Formula & Symmetry & Method & Result \\
\hline
Zn$_2$AsN$_3$ & Cmc2$_1$ & r²SCAN+D4 & computed E$_{gap}$ 2.01 eV \\
CdZn$_3$Se$_2$STe & Cm & r2SCAN & calculated density 5.255 g cm⁻³; avg. NN distance r$_{NN}$ 2.456 Å; length of lattice vector a 8.235 Å; lattice parameter b 8.238 Å; length of lattice vector c 5.834 Å; conventional unit cell angle β 90.49 ° \\